Calculated properties

According to r²SCAN on r²SCAN+rVV10 geometries, a surface Ta atom (bonded to H and 10 Ta, and to C of the adsorbate; 0.1 Å above the adsorbate-free surface's top heavy atom; one of 2 alike) beside reacted C2H4 (split into C2H2 (on Ta) and 2 × H (on Ta)) on clean Ta(110) (adsorption density 0.81 nm⁻²) (remark: other products may be lower) has a ground-state Bader charge of Ta of 0.45 e and a Bader charge of Ta with the core hole (hole charge included) of -0.26 e.
According to DFT (r2SCAN), a Sr substitutional on Zr next to a Ta substitutional on Zr in m-O2Zr (charge -1, atom: Ta with 7 O at 1.91 to 2.25 Å, part of the defect) has a ground-state Bader charge of Ta of 2.91 e.
According to DFT (r2SCAN), Ta substituting for Nb in amorphous Ni60Nb40 (mean across local environments, one per site) (remark: a learned potential made the glass) has a net Bader charge of Ta of 0.81 e, a V_Bader(Ta) of 15.8 Å^3, a magnetic moment of the tantalum atom, m(Ta) of 0 Bohr magnetons and a dNN of Ta of 2.60 Å.
At the DFT (r2SCAN) level, Ta hopping between interstitial positions in RhSi (space group Pnma) (short axis b, intermediate axis a, long axis c) shows a net Bader charge of the Ta atom in the transition state of 1.21 e, a magnetic moment of Ta at the transition state of 0 Bohr magnetons, a V_rel (saddle point) of 29.2 Å^3, a minimum Ta-Rh distance at the transition state of 2.38 Å and a minimum Ta-Si distance at the transition state of 2.39 Å.
At the r²SCAN on r²SCAN+rVV10 geometries level, a Ta atom (bonded to 4 N, and to O of the surface) of intact adsorbed Ta(NtBu)(NMe2)3 on hydroxyl-covered (0001) face of alpha-Al2O3 bearing 15.3 bridged OH groups per square nanometre (adsorption density 0.73 nm⁻²) shows a ground-state Bader charge of Ta of 2.45 e, a Bader charge of Ta with the core hole (hole charge included) of 2.20 e and a screening electrons gained by the adsorbate with the core hole (Bader count, which overstates charge transfer) of 0.15.
According to DFT (r2SCAN), interstitial Ta in amorphous Ni55W45 (largest-void insertion with ionic relaxation, mean of the per-site values) (remark: a learned potential made the glass) has a Bader charge of Ta at the saddle point of the lowest-barrier hop of 0.98 e, a volume enclosed by the zero-flux surfaces around Ta at the lowest-barrier hop's saddle point of 14.1 Å^3, a magnetic moment of Ta at the easiest hop's saddle of 0 Bohr magnetons and a dNN(Ta) at the saddle point of the lowest-barrier hop of 2.44 Å.
According to r²SCAN+rVV10, one Ta atom on free-standing pristine monolayer 1H-MoS2, at 2% biaxial tension (where it lands) has a net Bader charge of Ta of 1.41 e, an atomic moment of tantalum by Hirshfeld analysis of 0.38 Bohr magnetons, a total spin moment of the cell of 1 Bohr magnetons, a distance of closest approach between Ta and S atoms of 2.24 Å and a distance of closest approach between Ta and Mo atoms of 2.51 Å.
At the r²SCAN on r²SCAN+rVV10 geometries level, a surface Ta atom (bonded to 5 N, and to F of the adsorbate; 0.5 Å below the adsorbate-free surface's top heavy atom; one of 4 alike) beside reacted SF4 (split into S (on Ta) and 4 × F (on Ta)) on clean, distorted cubic TaN(100) surface (adsorption density 0.65 nm⁻²) (remark: the thin slab distorts; the surface is metastable, as it has a lower form; other products may be lower) shows a ground-state Bader charge of Ta of 2.21 e, a Bader charge of Ta with the core hole (hole charge included) of 1.72 e and a highest minus lowest initial-state Ta 4f7/2 core-level shift (CLS) among like atoms of 0.31 eV.
At the DFT (r2SCAN) level, Ta diffusion by exchange with a vacancy in IrO2 (space group P42/mnm) (on the Ir sublattice, in a pair with one Ir vacancy) shows a net atomic charge of Ta from Bader analysis, lowest-energy state of 2.95 e, a magnetic moment of Ta in the lowest-energy state of 0 Bohr magnetons, a relaxation volume in the lowest-energy state of 1.0 Å^3 and a shortest Ta-O distance in the lowest-energy state of 1.83 Å.
According to DFT (r2SCAN), interstitial Ta in amorphous Ru72B28 (largest-void insertion with ionic relaxation, mean of the per-site values) (remark: a learned potential made the glass) has a Bader charge of Ta at the saddle point of the lowest-barrier hop of 1.45 e, a volume enclosed by the zero-flux surfaces around Ta at the lowest-barrier hop's saddle point of 12.3 Å^3, a magnetic moment of Ta at the easiest hop's saddle of 0 Bohr magnetons and a dNN(Ta) at the saddle point of the lowest-barrier hop of 2.42 Å.